Calculated properties

Crystal; Case; Theory; Remark; (+3/+2) charge transition level above the a-InGaZn₄O₇ VBM [eV]; (+3/+1) charge transition level above the a-InGaZn₄O₇ VBM [eV]
interstitial gallium near the interface between amorphous HfO₂ and the underlying amorphous InGaZn₄O₇; 0.1 Å from interface 2 in a-HfO₂, bonded to 5 O for q = +3 and to 5 O for q = +1; HISS; "one site in one model; one charge is only metastable; the same calculation in HSE06 missed its lab check"; 4.69; 3.70